{"compound": "N_O in the TiN(001)/m-HfO2(010)/TiN(001) stack", "system": "2.1 Å from the outermost atomic plane of the electrode at interface 1, coordinated by 3 Hf and 1 Ti, 9.4×10¹³ cm⁻²", "method": "LAK", "remark": "one site in one model; includes another atom's leaving its site; includes a wider rearrangement of the stack; not checked against measurements", "defect formation energy at the electrode Fermi level, referenced to N2 and O2 molecules [eV]": 1.53}